Calculated properties

AgIn2AsS2(101) surface (Cc) by r2SCAN → surface energy 0.43 J/m²
LiCdGaS3 (Cm), (112) surface by r2SCAN → surface energy 0.55 J/m²
barium tantalum oxide (Ba4Ta2O9) (P-62m), (11-22) face by r2SCAN (remark: may be polar) → surface energy 0.74 J/m²
zirconium oxide (Zr3O) (R-3c), (11-23) face by r2SCAN → surface energy 1.82 J/m²
La2MnO2Se2(021) surface (Cmc21) by r2SCAN → surface energy 0.77 J/m²
OsGe2 (C2/m), (110) surface by r2SCAN → surface energy 1.41 J/m²
lutetium ruthenium phosphide (LuRu6P4) (P-6m2), (10-10) face by r2SCAN → surface energy 2.33 J/m²
AsTeSe (C2/m), (11-2) surface by r2SCAN+rVV10 → surface energy 0.26 J/m²